DFT results

Compound  Symmetry  Method  Result
Br2 Cl2 Na2 V1  Cmmm, orthorhombic  r2SCAN+U+rVV10, averaged at 300 K  avg. m$_h$* 19.84 m_e
RaBaS2  R-3m  r2SCAN, averaged at 300 K  avg. m$_h$* 1.01 m_e
Nb1 S6 Zr1  Pm, monoclinic  r2SCAN+D4, averaged at 300 K  avg. m$_h$* 6.89 m_e
Cu1 Te2 Y1  P3m1, trigonal  r2SCAN+rVV10, averaged at 300 K  avg. m$_h$* 0.44 m_e
Cd1 P2  I4$_1$22, tetragonal  r2SCAN+rVV10, averaged at 300 K  avg. m$_h$* 0.56 m_e
In2 P2 S6  R3, rhombohedral  r2SCAN+rVV10, averaged at 300 K  avg. m$_h$* 1.70 m_e
kesterite Cu$_2$ZnGeSe$_4$  -  r2SCAN, averaged at 300 K  avg. m$_h$* 0.61 m_e
MnSbS2Cl  Pnma  r2SCAN+rVV10, averaged at 300 K  avg. m$_h$* 2.44 m_e
LiSb3O8  P21/c  r2SCAN, averaged at 300 K  avg. m$_h$* 1.73 m_e
I2 Sn1  C2/m, monoclinic  r2SCAN+rVV10, averaged at 300 K  avg. m$_h$* 0.71 m_e
Ca3 S4 Sn1  R3m, rhombohedral  r2SCAN+rVV10, averaged at 300 K  avg. m$_h$* 0.05 m_e
Br8 Cd1 Tl2  P$\bar{3}$, trigonal  r2SCAN, averaged at 300 K  avg. m$_h$* 8.40 m_e
As2 Cd1 Mg2  P3m1, trigonal  a calculation of effective masses (r2SCAN on HSE06's structure, without spin-orbit coupling)  avg. m$_h$* 0.39 m_e; electron DOS mass 0.58 m_e; lightest principal electron mass 0.20 m_e; m*$_e$ along the heaviest axis 0.21 m_e; vertical energy gap from the conduction band edge to the next band up 0.96 eV; hole density-of-states effective mass 1.05 m_e
CdInGaTe4  I-4  r2SCAN+rVV10, averaged at 300 K  avg. m$_h$* 0.47 m_e
Be1 C1 N2  Cm, monoclinic  a calculation of effective masses (r2SCAN on HSE06's structure, without spin-orbit coupling)  avg. m$_h$* 1.00 m_e; electron DOS mass 3.93 m_e; lightest principal electron mass 0.63 m_e; vertical energy gap from the conduction band edge to the next band up 4.19 eV; hole density-of-states effective mass 4.17 m_e; smallest principal effective mass of holes 0.41 m_e
3R-MoTe$_2$  R3m, rhombohedral  r2SCAN+D4, averaged at 300 K  avg. m$_h$* 1.42 m_e